Simulation summary

When LiZn2Mn3O8 (C2/m, No. 12) is calculated with r²SCAN+U, the width of the fully spin-polarized energy window below the VBM is 1.20 eV and the opposite-spin conduction band edge above the CBM is 0.86 eV.
We ran r²SCAN+rVV10 on C16H28Cl6MnN4 (P-1, No. 2) and found that its width of the fully spin-polarized energy window below the VBM is 1.47 eV and its opposite-spin conduction band edge above the CBM is 0.00 eV.
We ran r²SCAN+U on K2Sr2NpO6 (C2/m) and found that its width of the fully spin-polarized energy window below the VBM is 0.20 eV and its opposite-spin conduction band edge above the CBM is 0.12 eV.
When Rb2AcNpSe4 (P2/m) is calculated with r²SCAN+rVV10, the width of the fully spin-polarized energy window below the VBM is 1.61 eV and the opposite-spin conduction band edge above the CBM is 0.28 eV.
When CsK2CrO4 (I-42m) is calculated with r²SCAN+U, the width of the fully spin-polarized energy window below the VBM is 2.39 eV and the opposite-spin conduction band edge above the CBM is 0.86 eV.
We ran r²SCAN+U on TlSrPuCl6 (P-31c, No. 163) and found that its width of the fully spin-polarized energy window below the VBM is 1.07 eV and its opposite-spin conduction band edge above the CBM is 1.65 eV.
We ran r²SCAN+U on Tb2NiMnO6 (P21/c) and found that its width of the fully spin-polarized energy window below the VBM is 0.42 eV and its opposite-spin conduction band edge above the CBM is 0.83 eV.
We ran DFT (r2SCAN) on cesium manganese(II) hexacyanoferrate(II) (Fm-3m, No. 225) and found that its width of the fully spin-polarized energy window below the VBM is 0.84 eV and its opposite-spin conduction band edge above the CBM is 0.87 eV.
When Tl3PuF7 (Cm, No. 8) is calculated with r²SCAN+U, the width of the fully spin-polarized energy window below the VBM is 0.31 eV and the opposite-spin conduction band edge above the CBM is 0.93 eV.
When Ba2VO(PO4)2 (C2/c) is calculated with r²SCAN+U, the width of the fully spin-polarized energy window below the VBM is 1.33 eV and the opposite-spin conduction band edge above the CBM is 0.72 eV.
We ran r²SCAN+U on Fe11Ti5O24 (P1, No. 1) and found that its width of the fully spin-polarized energy window below the VBM is 1.10 eV and its opposite-spin conduction band edge above the CBM is 0.35 eV.
We ran DFT (r2SCAN) on LaAl3AmO7 (P21) and found that its width of the fully spin-polarized energy window below the VBM is 4.67 eV and its opposite-spin conduction band edge above the CBM is 0.20 eV.
When Ra2SrReO6 (R-3) is calculated with DFT (r2SCAN), the width of the fully spin-polarized energy window below the VBM is 2.65 eV and the opposite-spin conduction band edge above the CBM is 0.04 eV.
When MgNiCo3O8 (R-3m) is calculated with r²SCAN+U, the width of the fully spin-polarized energy window below the VBM is 0.29 eV and the opposite-spin conduction band edge above the CBM is 0.14 eV.
We ran r²SCAN+U on nickel manganite (P1, No. 1) and found that its width of the fully spin-polarized energy window below the VBM is 0.98 eV and its opposite-spin conduction band edge above the CBM is 1.17 eV.
We ran DFT (r2SCAN) on Ho5Re2O12 (C2/m, No. 12) and found that its width of the fully spin-polarized energy window below the VBM is 0.30 eV and its opposite-spin conduction band edge above the CBM is 0.19 eV.
We ran r²SCAN+U on V3(PO4)4 (P21/c, No. 14) and found that its width of the fully spin-polarized energy window below the VBM is 1.18 eV and its opposite-spin conduction band edge above the CBM is 0.86 eV.
When Tl3NpSe4 (C2/c, No. 15) is calculated with r²SCAN+rVV10, the width of the fully spin-polarized energy window below the VBM is 0.03 eV and the opposite-spin conduction band edge above the CBM is 0.13 eV.
We ran r²SCAN+U on CdMnTeO6 (P-31c) and found that its width of the fully spin-polarized energy window below the VBM is 0.24 eV and its opposite-spin conduction band edge above the CBM is 0.14 eV.
When Na3Ba2NpO6 (C2/m) is calculated with r²SCAN+U, the width of the fully spin-polarized energy window below the VBM is 1.49 eV and the opposite-spin conduction band edge above the CBM is 0.69 eV.
When Ca6Co5O15 (C2, No. 5) is calculated with r²SCAN+U, the width of the fully spin-polarized energy window below the VBM is 0.02 eV and the opposite-spin conduction band edge above the CBM is 0.24 eV.
When LiBaTiF6 (C2/c, No. 15) is calculated with r²SCAN+U, the width of the fully spin-polarized energy window below the VBM is 4.65 eV and the opposite-spin conduction band edge above the CBM is 0.64 eV.
When SrMnCl6 (C2/c, No. 15) is calculated with r²SCAN+U+rVV10, the width of the fully spin-polarized energy window below the VBM is 0.04 eV and the opposite-spin conduction band edge above the CBM is 1.84 eV.
When K2PaNpO6 (Fm-3m, No. 225) is calculated with DFT (r2SCAN), the width of the fully spin-polarized energy window below the VBM is 1.70 eV and the opposite-spin conduction band edge above the CBM is 0.48 eV.